Computed values

formula & symmetry & case & functional & result \\
\hline
C15 CePt$_2$ & - & - & r²SCAN & principal component of the electric field gradient at the platinum site -22.2 ×10²¹ V/m²; asymmetry parameter of the electric field gradient at Pt 0.00 \\
Ni$_3$Ir & Pmmn, #59 & - & r2SCAN + SOC & orbital magnetic moment of iridium with spins along c 0.166 Bohr magnetons; orbital moment of Ir for a-axis magnetisation 0.153 Bohr magnetons \\
Cs$_2$Pr$_2$NpSe$_6$ & C2/m, #12 & - & r2SCAN+rVV10 & Np spin moment magnitude (with SOC, without 4f moments) 2.88 Bohr magnetons \\
Y$_2$IrAl$_7$Ge$_4$ & P$\bar{4}$2$_1$m, #113 & 193Ir Mössbauer resonance & r²SCAN & nuclear quadrupole splitting of Ir 2.33 mm/s; principal component of the electric field gradient at the iridium site 15.1 ×10²¹ V/m²; asymmetry parameter of the electric field gradient at Ir 0.00 \\
Ti$_3$PdZn$_2$ & P4mm, #99 & - & r²SCAN & number of electrons outside the atoms per formula unit 0.19 \\
TiGeO$_4$ & P2$_1$/c, #14 & substitutional chromium on the titanium site, Δμ at the growth limit of lowest defect ΔH$_f$ & r2SCAN with HSE06 band edges & formation energy with the Fermi level at midgap 0.06 eV \\
PdS$_2$/BiTeI bilayer & - & - & HSE06 with a spin-orbit shift & theoretical band gap of BiTeI 0.974 eV; theoretical band gap of PdS$_2$ 2.214 eV \\
CsScVI$_6$ & P312, #149 & - & r2SCAN + SOC & MAE/V 0.017 MJ/m³; magnetocrystalline anisotropy energy 0.042 meV per magnetic atom \\